Computed values

Compound	Space group	Functional	Result
Cu2Ga2SeS3	I4/mmm	PBE	DOS within ~0.4 eV of EF 0.377 states/eV per atom
ordered GaAs0.75P0.25	P-43m	PBE	a 5.685 Å